Simulation summary

| compound | symmetry | theory | remark | energy of mixing from Hf3Ru3BiAs2 and Hf3Ru3BiP2 in the P3 structure [meV/atom] |
|---|---|---|---|---|
| AsBiHf3PRu3 | P-6 | SCAN | doubtful: it includes the strain energy of another functional's geometry | -19.69 |